Simulation summary

Formula  Space group  Case  Functional  Remark  Result
IrNiRh4Zr2  Cmmm  -  MACE-MPA-0 (machine-learned potential)  -  lowest optical phonon frequency at Γ (imaginary shown as negative) 99.43 cm^-1
Fe3Pt2Mn3  R-3m  -  DFT (r2SCAN)  not the ground state  atomic volume 13.9 A^3/atom
Cd4GeTe5  R-3m  -  DFT-PBEsol  -  electronic density of states near the Fermi level (within about 0.2 eV) 0.294 states/eV per atom
Sn3TiS8  R-3m  +2% biaxial (11-20) strain at constant perpendicular cell length  DFT-PBEsol  -  calculated minimum direct band gap 0.519 eV
MnFe5CoGe  Pm  -  DFT-PBEsol  -  a-axis length 6.884 Å; b 3.975 Å; cell parameter along the c axis 6.908 Å; density 8.674 g/cm3; average nearest-neighbor distance ⟨dNN⟩ 2.404 Å; β (conventional cell) 109.4 deg
C8H4N2S2  P2_1/c  under an applied pressure of 6 GPa  r2SCAN+D3(BJ)  -  me* 3.36 m₀
GaIn4P4As  R3m  -  SOGGA11  -  atomic volume 25.6 A^3/atom
Co2NiCu3Sn2  Pm  +1% uniaxial strain along [001]  SevenNet-0 (machine-learned potential)  -  energy relative to the unstrained structure 0.391 meV per atom; σ (uniaxial, tension positive) 0.907 GPa